Calculations on aqueous-phase [Fe(C3H6NO3)(H2O)4]2+ (octahedral, sextet, ligand bound by 1 alcohol O and 1 carboxyl O, protonated at amine N; ligand, in any protonation state: L-serinate) with B3LYP-D4/C-PCM with 12 explicit outer waters yield a mean bond length from Fe to the ligand's alcohol O of 1.884 Å, a mean bond length from Fe to the ligand's carboxyl O of 2.021 Å, a mean bond length from Fe to water of 2.093 Å, a number of hydrogen bonds donated to the outer waters of 9 and a number of hydrogen bonds accepted from the outer waters of 4.
Calculations on aqueous [Fe(C6H6O7)(H2O)4]⁺ (octahedral, sextet, ligand bound by 1 alcohol O and 1 carboxyl O, protonated at carboxyl O ×2; ligand, in any protonation state: citrate) with B3LYP-D4/C-PCM with 12 explicit outer waters yield a mean bond length from Fe to the ligand's alcohol O of 1.890 Å, a mean bond length from Fe to the ligand's carboxyl O of 2.045 Å, a mean bond length from Fe to water of 2.084 Å, a number of hydrogen bonds donated to the outer waters of 8 and a number of hydrogen bonds accepted from the outer waters of 6.